{"formula": "gaseous NFBr", "case": "name: bromofluoronitrogen", "xc": "binary-encounter-Bethe (BEB) theory on G0W0 levels//ωB97X-D3(BJ)", "remark": "not checked against measurements", "total ionisation cross section σ_ion for 12 eV electrons [Å²]": 0.0752, "total ionisation cross section σ_ion for 15 eV electrons [Å²]": 0.792, "total ionisation cross section σ_ion for 20 eV electrons [Å²]": 2.09, "total ionisation cross section σ_ion for 30 eV electrons [Å²]": 4.15, "total ionisation cross section σ_ion for 50 eV electrons [Å²]": 6.05, "total ionisation cross section σ_ion for 70 eV electrons [Å²]": 6.59}
{"formula": "Si on Ga's site with added H near the interface of Al2O3 on GaN(0001)", "case": "3.5 Å into the GaN from interface 1, the Ga face, (0001), of GaN against Al2O3", "xc": "HISS", "remark": "one site in one model; the passivant doesn't stay bonded at the defect; not checked against measurements", "binding energy Eb referenced to an isolated H atom, positive for a bound state, with the defect charge unchanged at +1 [eV]": -0.65}
{"formula": "theta-alumina", "case": "complex formed by Ga on the Al site and Hf on the Al site (Ga_Al–Hf_Al), charge 0, spin 1/2, on the Al site with 4 O at a mean 1.77 Å and the Al site with 6 O at a mean 1.93 Å, about C1 symmetry, nucleus: O with 2 Al at 1.77 to 1.83 Å and 1 Hf at 2.03 Å, 2.03 Å from the atom with the most spin", "xc": "DD-PBE0 on HSE06 geometries", "remark": "this charge is never the stable one", "a_iso(¹⁷O) [MHz]": -27.5, "axial component of the ¹⁷O hyperfine tensor, (A∥ − A_iso)/2 [MHz]": -7.29, "nuclear quadrupole coupling constant of ¹⁷O [MHz]": -1.50, "integrated spin magnetization in the atom's Voronoi volume [electrons]": 0.069}
{"formula": "C", "sg": "Fd-3m", "case": "Sn on C's site next to a vacancy of C, in its lowest form at each charge", "xc": "HSE", "lowest principal elastic dipole moment at charge -2 and EF = Ev (positive sign: defect expands the lattice) [eV]": 2.1, "intermediate principal value of the elastic dipole tensor (positive = expansive) for charge state -2, Fermi level at the VBM [eV]": 48.9, "highest principal component of the elastic dipole tensor, P_max (charge state -2, Fermi level at the valence band maximum, positive for expansion of the host) [eV]": 48.9}
{"formula": "bare, unpassivated (001) surface of the monoclinic polymorph of HfO2", "case": "surface Hf atom (bonded to 4 O, and to Cl of the adsorbate; 0.8 Å below the adsorbate-free surface's top heavy atom) beside reacted Cl2 (split into Cl (on Hf) and Cl (on O)), coverage 0.95 × 10¹⁴ cm⁻²", "xc": "HSE06 ΔSCF on r²SCAN+rVV10 geometries", "remark": "its lab check passed, but had no case like this; the surface is metastable, as it has a lower form; its calibration, in a metal, may not carry over; other products may be lower; less sure for a transition metal in a compound", "Hf 4f7/2 core-level binding energy (CLBE, from the surface's pre-adsorption vacuum level, aligned to one measured peak) [eV]": 22.05}
{"formula": "dititanium nitride (Ti2N)", "sg": "P4_2/mnm, #136", "case": "vacancy-mediated migration of Nb, on the Ti sublattice, in a pair with one Ti vacancy", "xc": "PBEsol on r²SCAN geometries", "remark": "not checked against measurements", "vacancy–solute binding energy, positive for attraction [eV]": 0.18}
{"formula": "HCl on PtSi(011) (axes b < a < c), Si termination, precovered with 7.6 Pt per nm²", "case": "1.58 nm² of surface per periodic cell", "xc": "rev-vdW-DF2", "remark": "this method missed its lab check on clean surfaces; an adsorbed state may be short-lived; the layer has a lower arrangement that the search missed; it binds differently on the clean surface", "E_ads − E_ads(clean surface), positive if weaker [eV]": -0.11}
{"formula": "reaction Rh(C2H4)2(acac)* → Rh(C2H4)(acac)* + C2H4* on Rh(111) precovered with 6.4 CH3 per nm²", "case": "1.57 nm² cell, acac: acetylacetonate", "xc": "harmonic transition-state theory on rev-vdW-DF2", "remark": "this method missed its lab check on clean surfaces' barriers; a lower path may have been missed; DFT didn't follow the whole path; may be too fast, as any rise to the separated fragments isn't counted", "lg(k_fwd/s⁻¹) at 200 °C": -2.1, "lg(k_fwd/s⁻¹) at 300 °C": 0.2, "lg(k_fwd/s⁻¹) at 400 °C": 1.9, "log10 γ (reaction probability per gas-phase collision with the surface, no blocking by the layer, 300 °C)": -10.4}
{"formula": "N on O's site near the interface of amorphous SiO2 on amorphous InGaZnO4", "case": "6.5 Å into the amorphous InGaZnO4 from interface 1, at a site bonded to 1 Ga + 1 In + 1 Zn, Fermi level at the VBM of amorphous InGaZnO4, against N2 molecules and O2 molecules", "xc": "HSE", "remark": "one site in one model; includes a wider rearrangement of the stack; not converged with the cell's size; an unsure charge correction; not checked against measurements", "E^f (q = +4) [eV]": -4.99, "E^f (q = +3) [eV]": -2.11}
{"formula": "AlP (F-43m) with Te on 6.25% of the P sites (1.5×10²¹ cm⁻³)", "case": "periodic array of neutral dopants, at the undoped r2SCAN lattice, no spin-orbit coupling", "xc": "LAK on r²SCAN geometries", "remark": "not checked against measurements", "Fermi level relative to the conduction band minimum [eV]": 0.435}
{"formula": "amorphous InGaZnO4 quenched at 3 K/ps", "case": "12 non-hydroxyl O atoms (those within 4 Å of the defect) at interstitial H (charge +1; as a hydroxyl; nearest metals Ga at 2.5 Å, In at 2.7 Å, Ga at 2.9 Å, In at 3.1 Å and Zn at 3.1 Å)", "xc": "r²SCAN", "remark": "not checked against measurements; a learned potential made the glass; without the cell's charged background, about 0.2 eV higher per unit of positive charge", "mean initial-state chemical shift in O 1s binding energy with respect to the same sites in the defect-free host [eV]": 0.11}
{"formula": "amorphous In-Ga-Zn oxide (In:Ga:Zn = 1:4:1)", "case": "Zn atom (with a share of the trapped electrons; neighbours O at 2.06, 2.16, 2.21, 2.22 and 2.41 Å; nearest metal Ga at 2.56 Å; 5.58 Å from the defect) at interstitial H (charge -1; as a hydroxyl; nearest metals Ga at 2.4 Å, Ga at 2.6 Å, Zn at 2.7 Å, Ga at 2.8 Å and In at 3.0 Å)", "xc": "HSE06 ΔSCF on r²SCAN geometries", "remark": "not checked against measurements; a learned potential made the glass; it may ionize in a larger cell; metals trap two of the electrons, and in HSE06 such forms are almost never as stable as charge +1; without the cell's charged background, about 0.2 eV higher per unit of positive charge", "Zn 2p BE shift vs. mean Zn BE of the defect-free film [eV]": -0.39}
{"formula": "amorphous oxide of Ga and Zn in the atomic ratio 5:1", "case": "O atom (neighbours Ga at 1.85 Å (which has 4 O), Ga at 1.92 Å (4 O), Ga at 1.97 Å (4 O); 1.42 Å from the defect) at an O vacancy (charge +2; the missing O was bonded to 3 Ga; nearest metals Ga at 2.0 Å, Ga at 2.2 Å, Ga at 2.2 Å, Ga at 3.1 Å and Ga at 3.6 Å)", "xc": "LAK on r²SCAN geometries", "remark": "such values missed their lab check; a learned potential made the glass", "¹⁷O C_Q [MHz]": 4.95, "quadrupole asymmetry parameter η": 0.76}
{"formula": "Si–O cleavage reaction Si(OSiH3)(CH3)2–OSiH3 + 2 HF in water (cluster model of low-k OSG)", "case": "3 additional explicit water molecules, 1 M preassociated etchant, direct pathway without adduct formation", "xc": "r²SCAN-D4/SMD//B3LYP-D4", "remark": "this method missed its lab check", "G(reactant complex) − G(separated reactants) at 25 °C [kJ mol⁻¹]": 28.1, "Gibbs energy of activation Δ‡G with respect to the separate reactants (Si-F forms as Si-O breaks, transfer of 5 H, T = 25 °C) [kJ mol⁻¹]": 70.9, "ΔG(separated reactants → product complex) at 25 °C [kJ mol⁻¹]": 21.5}
{"formula": "c-indium oxide", "case": "complex formed by Si on the In site and an O interstitial (Si_In–O_i), charge +2, C1 symmetry, local vibrational mode: the 4th highest of 5, mostly of atoms other than the defect's O and Si", "xc": "r²SCAN", "remark": "its lab check passed, but had no case like this; may lie within the host's longitudinal optical band", "harmonic wavenumber ν̃ [1/cm]": 648, "ω_harm (defect ²⁸Si → ³⁰Si) [1/cm]": 647}
{"formula": "transition state for the gas-phase ligand-exchange reaction Sn(CH3)4 + SiCl(CH3)3 → Sn(CH3)3Cl + Si(CH3)4", "case": "on the singlet potential energy surface", "xc": "ωB97X-D3(BJ)", "forming Si–C bond length [Å]": 2.16, "Mayer bond order of the forming Si-C bond": 0.59}